cubic Ti₄O₃N (space group Pm3̄m) | DFT-r2SCAN | crystallographic density D_x 5.44 g/cc | ΔE vs. competing phases 207 meV per atom | cohesive energy 6.39 eV atom⁻¹ | density of states at the Fermi level 0.58 per eV per atom
W2MoTc (space group Fm-3m) | DFT-r2SCAN | crystallographic density D_x 15.12 g/cc | cohesive energy 6.94 eV atom⁻¹ | density of states at the Fermi level 0.729 per eV per atom
1T-NbSe2 (space group P-3m1) | r²SCAN+rVV10 | crystallographic density D_x 6.29 g/cc | ΔE vs. competing phases 47 meV per atom | cohesive energy 5.00 eV atom⁻¹ | density of states at the Fermi level 0.60 per eV per atom; vs measured: NbSe2 (hexagonal, P63/mmc): density = 6.3 g/cm³ (298 K)
tetragonal KTlIn₂Te₄ (space group I422) | r²SCAN+rVV10 | crystallographic density D_x 6.17 g/cc | ΔE vs. competing phases -5 meV per atom | cohesive energy 3.01 eV atom⁻¹